Computed values

Compound  Case  Functional  Remark  Electron affinity from the bulk CBM, averaged over both surfaces [eV]
isolated slab with 6 metal-atom layers built from bulk P42/nmc HfO2 in the (001) orientation  top and bottom surfaces each with 2 O swapped for as many NH per 25 Å², Miller indices of the 3.6 × 3.6 × 5.2 Å cell  r2SCAN+rVV10  not checked against measurements; it may have no barrier to the lower form; sensitive to the arrangement of H; only metastable; the k-mesh can miss a band edge  1.28